Calculated properties

compound & space group & system & functional & remark & result \\
\hline
Cs₃Cl₂Br & P3̄m1 & O replacing Cl (O_Cl), site fraction 1/8 & r²SCAN & doubtful: two programs disagree under PBEsol & largest local spin magnetic moment μ_spin 0.748 μ_B \\
SrMn₂F₆ & P3̄1m & (101̄1) facet, t_film = 14.0 Å & HISS & - & ionization energy 7.26 eV \\
Nb₄GeC₂Sb & P6̄m2 & (112̄0) facet, t_film = 8.2 Å & PET-OMAD-S (machine-learned potential) & - & surface formation energy 2.19 J m-2 \\
MnSn2O2Cl2 & - & Te substituting for Cl in a sheet, 1 in 10 & r²SCAN & not the ground state & electron affinity χ 4.95 eV \\
MnCoPtZn & F-43m & - & r²SCAN & - & lattice parameter a 5.968 angstrom \\
CuZrBr₆ & C2 & neutral Br vacancy (V_Br) (next to 1 Cu), 32-atom supercell & r2SCAN+D3(BJ) & - & total magnetic moment per cell 3 μ_B; largest local spin magnetic moment μ_spin 0.481 μ_B \\
MgAu2ZnAl & P3m1 & neutral Zn-on-Mg antisite, 30-atom cell & GGA-PBEsol & - & D(E) averaged from about 0.4 eV below to about 0.4 eV above EF 0.245 states/eV per atom \\
W2STe3 & P-3m1 & Ta substituting for W (next to 6 Te), 1 in 12 & rVV10 & doubtful & total magnetic moment per cell 0.222 μ_B; largest local spin magnetic moment μ_spin 0.039 μ_B \\